DFT results

LiAgSn2 [P-3m1] / DFT (PBEsol) / average DOS within approximately ±0.2 eV of the Fermi level: 0.383 states/eV per atom / average electron speed at the Fermi level: 9.321 10⁵ m/s
ordered Ta3Ge0.5Si0.5 [Pm-3], -0.5% biaxial strain in the (110) plane / DFT (r2SCAN) / average DOS within approximately ±0.2 eV of the Fermi level: 0.968 states/eV per atom